Calculated properties

1. CaCuO2 in P4/mmm: GGA-PBEsol near-Fermi-level density of states (DOS, window half-width ≈ 0.2 eV) 0.176 states/eV per atom, mean magnitude of the group velocity on the Fermi surface 6.681 10⁵ m/s
2. CoMn2Ge in F-43m, -1% biaxial strain parallel to (001): WC (remark: doubtful) near-Fermi-level density of states (DOS, window half-width ≈ 0.2 eV) 1.161 states/eV per atom, mean magnitude of the group velocity on the Fermi surface 1.430 10⁵ m/s, spin polarization near the Fermi level 7.94 %, largest single-site spin moment (m_max) 3.089 Bohr magnetons
3. Bi2SnZn in I-42d, [001] axis strained by +1.5%, remaining dimensions unchanged: HSE near-Fermi-level density of states (DOS, window half-width ≈ 0.2 eV) 0.025 states/eV per atom, elastic strain energy 1.420 meV/atom, σ_uniaxial (tensile > 0) 0.858 GPa
4. LaYPd2 in Fm-3m: GGA-PBEsol near-Fermi-level density of states (DOS, window half-width ≈ 0.2 eV) 0.745 states/eV per atom, mean magnitude of the group velocity on the Fermi surface 5.348 10⁵ m/s, Voigt–Reuss–Hill shear modulus 22.40 GPa, modulus of elasticity (Hill average) 61.90 GPa, elastic stiffness constant C11 124.6 GPa, elastic stiffness constant C12 68.78 GPa
5. Nb3W4 in R-3m, with the lattice vectors of Ta4Nb3: r²SCAN near-Fermi-level density of states (DOS, window half-width ≈ 0.2 eV) 0.563 states/eV per atom
6. NbHfGe2 in Imm2, with the lattice vectors of HfMoGe2: HSE03 near-Fermi-level density of states (DOS, window half-width ≈ 0.2 eV) 0.721 states/eV per atom, mean magnitude of the group velocity on the Fermi surface 2.487 10⁵ m/s
7. GaMgPt2 in P4/mmm, with the lattice vectors of Pt2AgGa: r²SCAN near-Fermi-level density of states (DOS, window half-width ≈ 0.2 eV) 0.232 states/eV per atom, mean magnitude of the group velocity on the Fermi surface 9.278 10⁵ m/s, direction-averaged Drude plasma frequency 6.515 eV, intraband plasma frequency ωp (E ∥ ab) 6.249 eV, Drude plasma frequency for light polarized along c 7.017 eV, direction-averaged ρλ 13.30 10⁻¹⁶ Ω m²
8. Cu2CdPbS2Se2 in C2, +2.4% shear strain between [010] and [100]: LDA near-Fermi-level density of states (DOS, window half-width ≈ 0.2 eV) 0.275 states/eV per atom
9. Mg2WCu3 in P4/mmm, on the lattice of Mg2WRh3: r²SCAN near-Fermi-level density of states (DOS, window half-width ≈ 0.2 eV) 0.407 states/eV per atom, direction-averaged Drude plasma frequency 5.750 eV, intraband plasma frequency ωp (E ∥ ab) 6.438 eV, Drude plasma frequency for light polarized along c 4.037 eV, direction-averaged ρλ 10.64 10⁻¹⁶ Ω m², (ρλ)_ab 8.837 10⁻¹⁶ Ω m²
10. CuAl in P6/mmm, ε_[1-100] = +2.4%, uniaxial: HSEsol near-Fermi-level density of states (DOS, window half-width ≈ 0.2 eV) 0.243 states/eV per atom, σ_uniaxial (tensile > 0) 2.949 GPa
11. ZnAg2Sc in Fm-3m: r²SCAN+D3(BJ)-ATM+SOC near-Fermi-level density of states (DOS, window half-width ≈ 0.2 eV) 0.564 states/eV per atom, mean magnitude of the group velocity on the Fermi surface 5.435 10⁵ m/s
12. GaPdBa2 in R3m: GGA-PBEsol near-Fermi-level density of states (DOS, window half-width ≈ 0.2 eV) 1.015 states/eV per atom, mean magnitude of the group velocity on the Fermi surface 2.904 10⁵ m/s, Voigt–Reuss–Hill shear modulus 5.01 GPa, modulus of elasticity (Hill average) 13.69 GPa, elastic stiffness constant C11 39.88 GPa, elastic stiffness constant C12 29.88 GPa
13. Ru3Si in P4/mmm: r²SCAN near-Fermi-level density of states (DOS, window half-width ≈ 0.2 eV) 0.609 states/eV per atom, mean magnitude of the group velocity on the Fermi surface 4.837 10⁵ m/s, direction-averaged Drude plasma frequency 5.847 eV, intraband plasma frequency ωp (E ∥ ab) 6.275 eV, Drude plasma frequency for light polarized along c 4.880 eV, direction-averaged ρλ 8.495 10⁻¹⁶ Ω m²
14. Au4Hf in I4/m: r²SCAN near-Fermi-level density of states (DOS, window half-width ≈ 0.2 eV) 0.253 states/eV per atom
15. Ti2P in P-62m: MS-B86bl near-Fermi-level density of states (DOS, window half-width ≈ 0.2 eV) 1.037 states/eV per atom
16. TiRh3 in Pm-3m, -3% uniaxial strain along [111]: r²SCAN near-Fermi-level density of states (DOS, window half-width ≈ 0.2 eV) 0.840 states/eV per atom, mean magnitude of the group velocity on the Fermi surface 4.368 10⁵ m/s, elastic strain energy 18.37 meV/atom, σ_uniaxial (tensile > 0) -14.25 GPa
17. Y3PdAg2 in P4/mmm, on the lattice of Y3PdZn2: HSE near-Fermi-level density of states (DOS, window half-width ≈ 0.2 eV) 0.631 states/eV per atom
18. α′-InAg3: r²SCAN-L near-Fermi-level density of states (DOS, window half-width ≈ 0.2 eV) 0.311 states/eV per atom, mean magnitude of the group velocity on the Fermi surface 12.00 10⁵ m/s
19. MoSi2-type Au2Al in I4/mmm, +1% biaxial strain in the (001) plane: rSCAN near-Fermi-level density of states (DOS, window half-width ≈ 0.2 eV) 0.237 states/eV per atom, mean magnitude of the group velocity on the Fermi surface 12.02 10⁵ m/s
20. In2AuPd in P-3m1, -1.5% biaxial strain parallel to (0001): LDA+SOC near-Fermi-level density of states (DOS, window half-width ≈ 0.2 eV) 0.455 states/eV per atom, mean magnitude of the group velocity on the Fermi surface 8.398 10⁵ m/s
21. TiTaAl4 in Amm2: r²SCAN+SOC near-Fermi-level density of states (DOS, window half-width ≈ 0.2 eV) 0.391 states/eV per atom
22. Ni2PdIn in P4/mmm, on the lattice of Ni2AuIn: SCAN near-Fermi-level density of states (DOS, window half-width ≈ 0.2 eV) 0.688 states/eV per atom, spin polarization near the Fermi level -57.42 %, largest single-site spin moment (m_max) 0.451 Bohr magnetons
23. TaMo7 in P4/mmm: GGA-PBEsol (remark: doubtful) near-Fermi-level density of states (DOS, window half-width ≈ 0.2 eV) 0.500 states/eV per atom
24. GaIn2NSb2 in P3m1, +1.5% biaxial strain parallel to (11-20): LDA near-Fermi-level density of states (DOS, window half-width ≈ 0.2 eV) 0.229 states/eV per atom, elastic strain energy 3.564 meV/atom, average in-plane normal stress (+ tensile, − compressive) 1.494 GPa